Simulation summary

C16H13N3O4S2 (P-1) by r²SCAN+rVV10 => energy offset between the first and second valence bands 0.11 eV
LiH3F4 (R-3c) by DFT-r2SCAN => energy offset between the first and second valence bands 0.14 eV
ZrAg2Cs2Se2S2 (C2) by r²SCAN+rVV10 => energy offset between the first and second valence bands 0.11 eV
AlZnON (Pmc21) by DFT-r2SCAN => energy offset between the first and second valence bands 0.17 eV
GaBa2SbS5 (Pnma) by r²SCAN+rVV10 => energy offset between the first and second valence bands 0.00 eV
ZnGe2F6 (C2/c) by r²SCAN+rVV10 => energy offset between the first and second valence bands 0.36 eV
NaSrCuS2 (P2/c) by DFT-r2SCAN => energy offset between the first and second valence bands 0.02 eV
C12H12N2O4S2 (C2/c) by r²SCAN+rVV10 => energy offset between the first and second valence bands 0.00 eV
YAg2InO4 (P-3m1) by DFT-r2SCAN => energy offset between the first and second valence bands 0.00 eV
Ca8As5Cl (I-4) by r²SCAN+rVV10 => energy offset between the first and second valence bands 0.00 eV
Ca3SbP (C2/m) by r²SCAN+rVV10 => energy offset between the first and second valence bands 0.58 eV
La4As2S9 (Pbcn) by r²SCAN+rVV10 => energy offset between the first and second valence bands 0.00 eV
Sc2Te3 (scandium(III) telluride) (C2/m) by r²SCAN+rVV10 => energy offset between the first and second valence bands 0.00 eV
Hg2P3Cl (C2/c) by DFT-r2SCAN => energy offset between the first and second valence bands 0.19 eV
Y2Pb2O7 (Fd-3m) by DFT-r2SCAN => energy offset between the first and second valence bands 0.00 eV
Hg3Ac2O6 (C2/m) by DFT-r2SCAN => energy offset between the first and second valence bands 0.02 eV
HoTbPm2N4 (P2/m) by DFT-r2SCAN => energy offset between the first and second valence bands 0.00 eV
Fr2HgCl4 (I4/mmm) by r²SCAN+rVV10 => energy offset between the first and second valence bands 0.21 eV
Sc2OBr3 (C2/m) by r²SCAN+rVV10 => energy offset between the first and second valence bands 2.84 eV
Rb2Ac2HfS6 (C2/m) by r²SCAN+rVV10 => energy offset between the first and second valence bands 0.01 eV
hexagonal lanthanum hydroxide (P63/m) by DFT-r2SCAN => energy offset between the first and second valence bands 0.56 eV
Be2AgCsF6 (C2/c) by DFT-r2SCAN => energy offset between the first and second valence bands 0.00 eV
ZrZnCa2S5 (Cmc21) by DFT-r2SCAN => energy offset between the first and second valence bands 0.14 eV
SnScCuS3 (Cmcm) by DFT-r2SCAN => energy offset between the first and second valence bands 0.22 eV
C8H20AlNO (P-1) by r²SCAN+rVV10 => energy offset between the first and second valence bands 0.01 eV
Ca3SiN3F (C2/c) by DFT-r2SCAN => energy offset between the first and second valence bands 0.00 eV
Ba3PbV4O14 (P-1) by DFT-r2SCAN => energy offset between the first and second valence bands 0.13 eV
Cs3SrSn2Cl9 (P-3m1) by r²SCAN+rVV10 => energy offset between the first and second valence bands 2.36 eV
Ag4BaS3 (Cmcm) by DFT-r2SCAN => energy offset between the first and second valence bands 0.20 eV
RbLiCdCl4 (P21/m) by r²SCAN+rVV10 => energy offset between the first and second valence bands 0.02 eV
LuKPo2 (R-3m) by r²SCAN+rVV10 => energy offset between the first and second valence bands 0.00 eV
HoBaIO6 (P312) by DFT-r2SCAN => energy offset between the first and second valence bands 0.12 eV